DFT results

| Formula | Case | Functional | Remark | Result |
|---|---|---|---|---|
| AlOF in amorphous form | ligand transfer F* + AlCl(CH3)2 → CH3* + AlFCl(CH3), which hands CH3 to a top Al atom (originally bonded to 4 F and 2 O), 1.39 nm² supercell | transition-state theory on rev-vdW-DF2//r2SCAN+rVV10 | r2SCAN+rVV10 missed its lab check on barriers; a higher saddle may lie on the way; a lower path may exist; one site of one small amorphous model; other bonds change too; the barrier may be largely the molecule's release from another site; the products lie above the transition state; the starting site has a lower form | log10 of the rate constant of crossing the barrier in s⁻¹ (from the adsorbed state, 150 °C) -14.6; log10 of the rate constant of crossing the barrier in s⁻¹ (from the adsorbed state, 250 °C) -9.6; log10 of the rate constant of crossing the barrier in s⁻¹ (from the adsorbed state, 350 °C) -6.2 |
| hydroxylated m-ZrO2(-111) with 4.5 bridging OH/nm² | reaction O-H* + Ru(EtCp)2 → O-Ru(EtCp)* + EtCpH (Ru(EtCp)2 = bis(ethylcyclopentadienyl)ruthenium) at a full inhibitor layer of acetylacetone (enol) (bound by Hacac + OH* → C5H7O2* + H2O; 3.0 per nm²), surface cell area 1.33 nm² | optB88-vdW//r2SCAN+rVV10 | not checked against measurements; from a constrained structure, not a true saddle | transition-state energy (relative to the separated reactants) 4.54 eV; activation barrier (from the adsorbed state) 5.42 eV; shift of the transition-state energy by the inhibitor (inhibited less uninhibited surface, each at its best site) 4.01 eV |
| Ru(hfac)2(CO)2 adsorbed on Ru(0001) | hfac: hexafluoroacetylacetonate | rev-vdW-DF2 | - | shortest bond from adsorbate O to surface Ru 2.04 Å; shortest bond from adsorbate C to surface Ru 2.17 Å; longest Ru-C bond length within the adsorbate 1.87 Å; longest C-O bond length within the adsorbate 1.42 Å; longest Ru-O bond length within the adsorbate 2.19 Å; longest C-C bond length within the adsorbate 1.55 Å |
| amorphous In-Zn oxide (In:Zn = 5:1) | O atom (bonded to 4 In; 3.78 Å from the defect) at interstitial H (charge -1; as a hydroxyl; nearest metals Zn at 2.5 Å, In at 2.6 Å, In at 2.8 Å, In at 2.9 Å and In at 2.9 Å) | DFT-r2SCAN | such values missed their lab check; a learned potential made the glass; it may ionize in a larger cell; metals trap two of the electrons, and in HSE06 such forms are almost never as stable as charge +1; includes a lasting rearrangement of the glass | quadrupole coupling C_Q of ¹⁷O 2.90 MHz; field-gradient asymmetry η 0.06 |
| monoclinic (P21/c) HfO2 with Al on 3.12% of the cation sites and Ta on 3.12% of the cation sites | stress-free, one quasi-random Hf30AlTaO64 cell | r2SCAN+rVV10 | - | effective coordination number of Al 5.6; mean bond length of Al 1.963 Å; effective coordination number of Hf 6.7; mean bond length of Hf 2.123 Å; effective coordination number of Ta 6.5; mean bond length of Ta 2.038 Å |
| gas-phase reaction SnMe3(OSiMe3) → SnMe3 + OSiMe3 | - | PBE0-D3(BJ) | - | Sn-O distance to the leaving ligand in the reactant 1.976 Å; total Wiberg-Mayer bond order to the leaving ligand 0.68; relaxed force constant of the bond that breaks 299 N/m; Bader charge on the leaving ligand in the reactant -0.70 e; electronic dissociation energy to unrelaxed fragments 429 kJ/mol |
| an O vacancy near the interface of orthorhombic Hf0.5Zr0.5O2(100) on amorphous SiO2 | 5.9 Å into the orthorhombic Hf0.5Zr0.5O2 from interface 1, at a site bonded to 1 Hf + 2 Zr | DFT-HSE06 | one site in one model; shallow levels aren't counted | stable charge with the Fermi level at the VBM of orthorhombic Hf0.5Zr0.5O2 2 e; stable charge with the Fermi level at the CBM of orthorhombic Hf0.5Zr0.5O2 -2 e |
| clean RuAl(110) | N atom (bonded to 2 C and Si, and to Ru of the surface; one of 2 alike) of intact adsorbed SiH(NMe2)3, surface coverage 1.00 nm⁻² | r2SCAN+rVV10 | at best metastable, as a reacted form is lower | shortest bond length N-C 1.48 Å; longest bond length N-C 1.49 Å; bond length N-Si 1.79 Å; bond length N-Ru (to the surface) 2.32 Å; height above the adsorbate-free surface's top heavy atom 2.5 Å |
| a-InGaZnO (In:Ga:Zn = 1:1:2) | Zn atom (bonded to 4 O; to 3 O without the defect; 3.86 Å from the defect) at an O vacancy holding two H (charge 0; as two H on metals; the missing O was bonded to 1 In, 1 Ga and 2 Zn; nearest metals In at 1.9 Å, Zn at 2.4 Å, Zn at 2.4 Å, Ga at 2.7 Å and Zn at 3.4 Å) | DFT-r2SCAN | such values missed their lab check; a learned potential made the glass; includes a lasting rearrangement of the glass | quadrupole coupling C_Q of ⁶⁷Zn 20.9 MHz; field-gradient asymmetry η 0.32 |
| bare TiN(100) | reaction Mo(PhEt)2 → C16H19Mo* + H* (by C-H scission, on the surface's metal atoms; Mo(PhEt)2 = bis(ethylbenzene)molybdenum) at a full inhibitor layer of pyridine (bound by pyridine → C5H4N* + ½ H2; 4.5 per nm²), less one molecule per cell,, 1.78 nm² cell | rev-vdW-DF2//r2SCAN+rVV10 | not checked against measurements; a structure isn't fully relaxed; an unconfirmed saddle | transition-state energy (relative to the separated reactants) 1.57 eV; shift of the transition-state energy by the inhibitor (inhibited less uninhibited surface, each at its best site) 1.38 eV |
| gaseous SnH3(NHtBu) | name: (tert-butylamido)trihydridotin | ωB97M-V without VV10//ωB97X-D3(BJ) | - | dipole moment 0.78 D |
| wurtzite AlN alloyed with In at 50% of the cation sites | zero pressure, one Al24In24N48 SQS, single-domain state | DFT-HSE06 | not checked against measurements | elastic constant C11 300 GPa; elastic constant C12 125 GPa; elastic constant C13 102 GPa; elastic constant C33 305 GPa; elastic constant C44 80 GPa |